According to r²SCAN+rVV10, ZrIBr (space group Pnma) has a hole density-of-states effective mass of 1.542 m_e, a vertical energy spacing from the valence band edge to the next band below of 0.38 eV, an electron vs. hole anisotropy contrast of 16.4 and an average effective mass of the heavier carrier of 1.14 m_e.